- GaAl5NP3As2 (Pm): WC (remark: doubtful: it includes the strain energy of another functional's geometry) mixing enthalpy with respect to Pm Ga6NP3As2 and Pm Al6NP3As2 15.83 meV/atom